{"compound": "the reaction Ir(cod)(Cp)* → Ir(Cp)* + cod* on Ir(211) precovered with 7.7 O per nm²", "system": "1.82 nm² cell, cod: 1,5-cyclooctadiene", "method": "harmonic transition-state theory on RPBE//rev-vdW-DF2", "remark": "any barrier to entering the layer is left out; may be too fast, as any rise to the separated fragments isn't counted", "log10 of the reactive sticking coefficient at 300 °C, neglecting site blocking by the layer": -20.3}
{"compound": "baddeleyite (zirconia)", "system": "Nb–Cl complex (Nb(Zr)–Cl(O)), charge +1, spin 1/2, on the O site with 3 Zr at a mean 2.09 Å, about C1 symmetry, nucleus: Zr with 7 O at 2.05 to 2.26 Å, 3.48 Å from the atom with the most spin", "method": "DFT-HSE06", "remark": "not checked against measurements", "⁹¹Zr nuclear quadrupole coupling constant (NQCC) [MHz]": -22.3, "electric field gradient asymmetry parameter": 0.47}
{"compound": "amorphous In-Ga-Zn-O (In:Ga:Zn = 4:1:1)", "system": "O atom (bonded to 3 In and 1 Zn; 3.18 Å from the defect) at interstitial H (charge -1; as a hydroxyl; nearest metals In at 2.6 Å, In at 2.7 Å, In at 2.7 Å, In at 3.0 Å and In at 3.1 Å)", "method": "HSE06 on r2SCAN geometries", "remark": "such values missed their lab check; a learned potential made the glass; it may ionize in a larger cell; metals trap two of the electrons, and in HSE06 such forms are almost never as stable as charge +1", "NQCC C_Q for ¹⁷O [MHz]": 2.61}
{"compound": "a-Si3N4 surface at coverages of 4.3 nm⁻² for NH2 and 4.3 nm⁻² for NH", "system": "etch step (*N)SiF3 + HF(g) + H2O(g) → *NH + H2O(g) + SiF4(g) (HF breaking the last Si-N back bond, with H2O as the proton's relay; once the site has reacted with 2 HF), at the silicon atom originally bound to fluorine at 1.58, 1.58 and 1.58 Å and to nitrogen at 1.67 Å, with the 1.67 Å bond being cleaved, 1.16 nm² slab model", "method": "r2SCAN+rVV10", "remark": "this method missed its lab check on barriers; its edge-sharing tetrahedra may be unusually reactive; one patch of a glass that a learned potential made; one site of one small amorphous model; the surface is metastable, as it has a lower form", "E_TS (relative to separated reactants) [eV]": -0.10, "reverse activation energy relative to the adsorbed products [eV]": 0.96}
{"compound": "gas-phase proton-transfer reaction SiH2ClOH + H2O → SiH2(OH)2 + HCl", "method": "PW6B95-D3(BJ)//ωB97X-D3(BJ)", "remark": "the same calculation in ωB97M-V missed its lab check on activation energies", "activation enthalpy ΔH‡ at 298 K for the singlet pathway from isolated reactants [kJ/mol]": 62.7}
{"compound": "TiN(111) capped by a complete NH layer at the positions of the next N layer", "system": "band of the antisymmetric Mo-O stretch of O bonded to Mo (one mode per cell) at the reacting site after the step N-H* + MoO2Cl2 → N-MoO2Cl* + HCl, simulation cell of 0.9 nm²", "method": "rev-vdW-DF2", "remark": "an idealized termination; the product may have lower forms", "mean length of the bonds involved in the stretch [Å]": 1.723}
{"compound": "amorphous In-Ga-Zn-O (In:Ga:Zn = 2:1:3)", "system": "O atom (bonded to 3 In and 1 Zn; 2.60 Å from the defect) at an O vacancy holding one H (charge -1; as H on metal; the missing O was bonded to 2 In and 2 Zn; nearest metals Zn at 1.5 Å, In at 1.7 Å, Zn at 2.1 Å, In at 2.5 Å and In at 3.5 Å)", "method": "DFT-r2SCAN", "remark": "such values missed their lab check; a learned potential made the glass; it may ionize in a larger cell; metals trap two of the electrons, and in HSE06 such forms are almost never as stable as charge +1", "NQCC C_Q for ¹⁷O [MHz]": 2.78, "quadrupolar asymmetry parameter η_Q": 0.64}
{"compound": "ordered Ga0.25Al0.75P", "space_group": "P-43m, cubic", "system": "Si substitutional on Al (Si(Al)), atomically ordered alloy", "method": "r2SCAN with HSE06 band edges", "remark": "this method missed its lab check", "most positive stable charge [e]": 1, "lower limit of the stable charge states [e]": 0.00}
{"compound": "wz-GaN:Ca,Zr with 16.7% Ca and 16.7% Zr as percentages of all cation sites", "system": "(0001) film, +2% biaxial strain, one Ga32Ca8Zr8N48 SQS", "method": "r2SCAN+rVV10", "remark": "this method missed its lab check", "ion-clamped dielectric constant perpendicular to c": 6.07, "ε∞ (E ∥ c)": 6.10}
{"compound": "amorphous In-Ga-Zn-O (In:Ga:Zn = 3:2:1)", "system": "O atom (bonded to 3 In and 1 Ga; to 2 In and 1 Ga without the defect; 2.60 Å from the defect) at an O vacancy holding one H (charge -1; as H on metal; the missing O was bonded to 2 In and 1 Ga; nearest metals Ga at 1.7 Å, In at 1.8 Å, In at 2.2 Å, Ga at 3.1 Å and Ga at 3.4 Å)", "method": "HSE06 on r2SCAN geometries", "remark": "such values missed their lab check; a learned potential made the glass; it may ionize in a larger cell; metals trap two of the electrons, and in HSE06 such forms are almost never as stable as charge +1", "NQCC C_Q for ¹⁷O [MHz]": 3.71}
{"compound": "aqueous conversion of [Pb(C4H5O6)(H2O)4]⁺ (roughly square pyramidal, singlet, ligand bound by 1 carboxyl O, protonated at alcohol O ×2 and carboxyl O) to [Pb(C4H5O6)(H2O)3]⁺ (seesaw, singlet, ligand bound by 1 carboxyl O, protonated at alcohol O ×2 and carboxyl O)", "system": "balanced by liquid water; ligand, in any protonation state: L-tartrate", "method": "r2SCAN-D4/SMD//B3LYP-D4 with no outer waters", "remark": "not checked against measurements", "ΔG° at 25 °C [kJ/mol]": 3.7}
{"compound": "amorphous In-Ga-Zn-O (In:Ga:Zn = 1:2:1)", "system": "Ga atom (neighbours O at 1.89, 1.90, 1.93 and 2.25 Å; H at 1.62 Å; nearest metal Zn at 2.91 Å; 1.62 Å from the defect) at an O vacancy holding two H (charge 0; as two H on metals; the missing O was bonded to 2 Ga and 1 Zn; nearest metals Ga at 1.7 Å, Zn at 2.6 Å, Ga at 2.6 Å, Ga at 3.1 Å and Ga at 3.1 Å)", "method": "DFT-r2SCAN", "remark": "not checked against measurements; a learned potential made the glass; includes a lasting rearrangement of the glass; with the core hole its sign may differ", "initial-state ΔBE(Ga 1s) vs. the Ga mean in the defect-free film [eV]": 0.09, "Ga 1s binding energy shift in the initial-state approximation, relative to the same atom without the defect [eV]": 0.01}
{"compound": "zinc-blende ZnS(110), with one H2S for each top Zn, a third of them split into SH and H", "system": "band of the S-H stretch of weakly hydrogen-bonded SH2 bonded to Zn (the lower in wavenumber of 2 such; one mode per cell) at the reacting site before the step S-H* + HfCl4 → S-HfCl3* + HCl, 1.2 nm² cell", "method": "rev-vdW-DF2", "remark": "not checked against measurements", "integrated IR absorption intensity per cell, polarised along the surface normal [km/mol]": 27}
{"compound": "HCO adsorbed on Mo(321) precovered with 9.0 CO per nm²", "system": "1.11 nm² cell", "method": "rev-vdW-DF2", "remark": "the layer rearranges into a higher form than its reference, and a lower one may exist; the layer has a lower arrangement that the search missed; the search may have missed a lower arrangement of the layer", "closest C(ads)–Mo(surf) contact [Å]": 2.11, "closest O(ads)–Mo(surf) contact [Å]": 2.06, "C–H bond length in the adsorbate [Å]": 1.10, "C–O bond length in the adsorbate [Å]": 1.40}
{"compound": "silicon (001) (clean, 2x1 reconstruction)", "system": "band of the antisymmetric Ge-H stretch of GeH2 bonded to Ge (one mode per cell) at the reacting site after the step Ge2H6(g) → Ge2H5* + H* (at neighbouring atoms of two dimers in one row (bare Si and bare Ge)), simulation cell of 2.4 nm²", "method": "DFT-PBEsol", "remark": "the product may have lower forms", "mean length of the bonds involved in the stretch [Å]": 1.534}
{"compound": "GeF3-SiH3 + H2O2 reaction in water (Ge–Si bond oxidation, cluster model of SiGe)", "system": "3 additional explicit water molecules, 1 M etchant, stepwise oxidation", "method": "ωB97M-V/SMD//B3LYP-D4", "remark": "this method missed its lab check; ωB97M-V's barriers for Ge and SiGe are far above those from measured etch rates", "Gibbs free energy barrier at 25 °C (largest rise from the reactants or any preceding minimum, including off-path minima) [kJ/mol]": 72.4, "log10 k (Eyring, per bond, k in s⁻¹, 25 °C, 1 M etchant)": 0.1}
{"compound": "TaN", "space_group": "Fm-3m", "system": "free-standing 0.22 nm thick (100) film, 1 atomic layer, 300 K, current along [001]", "method": "RPBE on rescaled r2SCAN geometries", "remark": "not checked against measurements", "width-normalized ballistic conductance [G₀/nm]": 4.62, "conductance per unit cross-section in the ballistic limit [×10¹⁵ S/m²]": 1.61, "area-normalized ballistic conductance relative to bulk": 1.11, "σ/σ_bulk in the constant relaxation time approximation with τ = τ_bulk": 0.757, "relative contribution of the majority spin channel to the total ballistic conductance [%]": 53}
{"compound": "m-hafnium oxide", "system": "Y–Ta complex (Y(Hf)–Ta(Hf)), lowest-energy structure taken separately for each charge", "method": "DFT-HSE06", "remark": "the supercell may bias an open shell's anisotropy; not checked against measurements", "∂E^f/∂ε_biax, (001) plane, tensile ε > 0, q = -1, E_F = VBM [meV/%]": -118, "strain derivative of the defect formation energy under uniaxial tension along [100], charge state -1, Fermi level at the VBM [meV/%]": -72}
{"compound": "a shorted capacitor of polar (Pca21) Hf0.5Zr0.5O2 (001) between Ti-ended TiN(111) electrodes", "system": "8 cation planes thick, ordered alloy, rock-salt TiN strained to fit the film, abrupt single-domain model, polarization counted from cubic fluorite, with 1/2 H added for each outermost cation at its top interface, at the bottom electrode", "method": "LDA on r2SCAN+rVV10 geometries", "remark": "the same calculation in r2SCAN+rVV10 missed its lab check; includes any change in the interface's bonding", "change in electron barrier height on polarisation reversal (pointing away from the electrode minus towards it) [eV]": 0.48}
{"compound": "vapor-phase ligand metathesis of WH3(O)Cl with SiH4 giving WH4(O) and SiH3Cl", "method": "transition-state theory with Eckart tunneling on ωB97M-V//ωB97X-D3(BJ)", "remark": "not checked against measurements", "log₁₀ reaction probability per collision (100 °C, high-pressure limit)": -14.7, "log₁₀ reaction probability per collision (200 °C, high-pressure limit)": -12.5, "log₁₀ reaction probability per collision (300 °C, high-pressure limit)": -11.0, "log₁₀ reaction probability per collision (400 °C, high-pressure limit)": -10.0}
{"compound": "VN", "space_group": "P-6m2", "system": "Ni migration by the interstitial mechanism", "method": "DFT-r2SCAN", "Bader charge on Ni at the saddle point [e]": 0.57, "transition-state nickel magnetic moment [μB]": 0, "transition-state relaxation volume [Å³]": 15.4, "nearest nickel-vanadium distance at the transition state [Å]": 1.95, "nearest nickel-nitrogen distance at the transition state [Å]": 2.11}
{"compound": "the gas-phase dissociative ionization e⁻ + PMe2(NEtMe) → PMe(NEtMe)⁺ + CH3 + 2 e⁻", "method": "CCSD(T)//ωB97X-D3(BJ)", "remark": "not checked against measurements", "0 K thermochemical limit for the reaction [eV]": 9.02}
{"compound": "amorphous In-Zn-O with In:Zn = 1:3", "system": "O atom (neighbours Zn at 1.95 Å (which has 4 O), Zn at 2.03 Å (5 O), Zn at 2.11 Å (4 O), In at 2.19 Å (5 O); 1.75 Å from the defect) at an O vacancy (charge +2; the missing O was bonded to 1 In and 2 Zn; nearest metals Zn at 2.2 Å, In at 2.2 Å, Zn at 2.2 Å, Zn at 2.5 Å and Zn at 2.8 Å), broadened by 1 eV, energy scale aligned to the experimental peak of ZnO", "method": "r2SCAN with a full core hole", "remark": "not checked against measurements; a learned potential made the glass", "O K-edge XAS peak cross-section (1st of 3 peaks) [Mb]": 1.03, "O K-edge XAS peak cross-section (peak 2 of 3) [Mb]": 0.82, "O K-edge XANES peak cross-section (peak 3 of 3) [Mb]": 0.55}
{"compound": "cubic yttrium oxide", "space_group": "Ia-3, cubic", "system": "Ca interstitial migration, path: the lowest for long-range travel, charge +2", "method": "DFT-HSE06", "remark": "not checked against measurements", "lowest eigenvalue of the saddle-point elastic dipole tensor relative to the orientation-averaged ground state (positive for lattice expansion) [eV]": -5.3, "second-largest eigenvalue of the migration dipole tensor P_sad − ⟨P_gs⟩, ground state averaged over its orientations, positive sign for dilation [eV]": 5.0, "ΔP_max, largest principal elastic dipole of the transition state after subtracting the orientation-averaged ground-state dipole (positive for dilatation of the crystal) [eV]": 15.9}